Formula & Case & Theory & Remark & Arsenic-75 hyperfine tensor eigenvalue with the smallest absolute value [MHz] & ⁷⁵As A-tensor principal value (second largest in magnitude) [MHz] & Largest-magnitude principal value of the ⁷⁵As hyperfine tensor [MHz] \\
\hline
ZB GaAs & As_Ga-Be_Ga associate, charge 0, spin 1/2, about Cs symmetry, nucleus: As with 3 Ga at 2.48 to 2.49 Å and 1 As at 2.52 Å, 4.13 Å from the atom with the most spin, mean of 2 alike & HSE06 hybrid DFT & the isotropic part lacks core polarization; in a test radical the isotropic part was over 25% off the all-electron value & 65.1 & 65.7 & 201 \\